formula & symmetry & functional & intrinsic charge-carrier density (ni, 900 K) [cm^-3] \\
\hline
RuSbS & P21/c & HSE06+SOC & 3.3e+16 \\